DFT results

| Crystal | Space group | Case | Method | Result |
|---|---|---|---|---|
| MnCo | Pm$\bar{3}$m | (111) biaxial strain, ε = +1.5% | MEAM (force field) | energy relative to the unstrained cell 5.086 meV/atom; mean in-plane stress, positive in tension 4.686 GPa |
| ordered Cd$_{0.75}$Hg$_{0.25}$Te | Cm | - | GGA-PBEsol | lattice constant a 17.02 Å; lattice constant b 4.594 Å; lattice constant c 7.943 Å; density 6.337 g/cm³; mean distance to the nearest neighbour 2.812 Å; β of the conventional cell 117.8 ° |
| Pb$_{2}$ZrSnO$_{6}$ | P4/mmm | - | DFT-LDA | mean electron effective mass 0.28 electron masses |
| Ba3HfTi2O9 | Pmm2 | +2.4% biaxial strain in the (100) plane | PET-OMat-S (machine-learned potential) | volume 14.4 Å³ per atom |